Q: What does r2SCAN+D3(BJ) give for the (11-20) surface of Al3PAs2 (space group P3m1) (6.0 Å film)?
A: The electron affinity χ is 5.00 eV.

Q: What does HSE06@PBE give for a (001)-oriented monoclinic disilver carbonate surface (14.8 Å film)?
A: The electron affinity χ is 5.13 eV.